Computed values

| compound | space group | system | functional | ionization energy [eV] |
|---|---|---|---|---|
| Pb5Se4Te | C2/m | (110) surface, 8.2 Å film | HSE06 | 4.9 |